Compound & Case & Functional & Remark & Result \\
\hline
elementary step SiCl$_{3}$CH$_{3}$* → CH$_{3}$* + SiCl$_{3}$* over silicon-terminated ZrSi$_{2}$(021) indexed with c < a < b & - & rev-vdW-DF2 & this method missed its lab check & activation barrier from the adsorbed reactant 1.63 eV; energy of the transition state relative to the gas-phase reactant 1.23 eV \\
C$_{2}$H$_{5}$* → C$_{2}$H$_{4}$* + H* on Al/Sc-terminated Al$_{3}$Sc(111) & - & RPBE//rev-vdW-DF2 & - & activation barrier from the adsorbed reactant 0.78 eV \\
reaction Ru(chd)(CO)* → Ru(chd)* + CO* on Al-terminated RuAl(100) & chd: 1,3-cyclohexadiene & RPBE//rev-vdW-DF2 & the saddle has no imaginary mode on a rigid slab & activation barrier from the adsorbed reactant 1.73 eV \\
RuCl(CO)$_{2}$* dissociation to RuCl(CO)* + CO* over the Ru/Si-terminated CsCl-type RuSi(110) slab & - & RPBE//rev-vdW-DF2 & - & activation barrier from the adsorbed reactant 0.92 eV \\
SiHBr$_{2}$_ads → SiHBr_ads + Br_ads on silicon-terminated tetragonal MoSi$_{2}$(112) & - & r2SCAN+rVV10//rev-vdW-DF2 & the same calculation in rev-vdW-DF2 missed its lab check; the saddle is mainly another motion than the bond's breaking & activation barrier from the adsorbed reactant 0.20 eV \\
splitting of adsorbed cyclo[CH(SiCl$_{2}$)CHCHCHCH] into adsorbed Cp and adsorbed SiCl$_{2}$ on the Co/Si-terminated (110) facet of CoSi$_{2}$ & - & r2SCAN+rVV10//rev-vdW-DF2 & the same calculation in rev-vdW-DF2 missed its lab check; the saddle has no imaginary mode on a rigid slab & activation barrier from the adsorbed reactant 0.84 eV \\
C$_{2}$H$_{4}$* → 2 CH$_{2}$* on Mo(110) & - & optB88-vdW//rev-vdW-DF2 & the same calculation in rev-vdW-DF2 missed its lab check & activation barrier from the adsorbed reactant 0.89 eV; energy of the transition state relative to the gas-phase reactant -0.77 eV \\
NCCN* → 2 CN* on Ru(10$\bar{1}$5) & - & optB88-vdW//rev-vdW-DF2 & the same calculation in rev-vdW-DF2 missed its lab check & activation barrier from the adsorbed reactant 0.20 eV \\